{"formula": "cyclo[CH2CH2CHCHCH] adsorbed on Ru(10-15)", "xc": "rev-vdW-DF2", "shortest bond from adsorbate C to surface Ru [Å]": 2.12, "longest C-C bond length within the adsorbate [Å]": 1.55}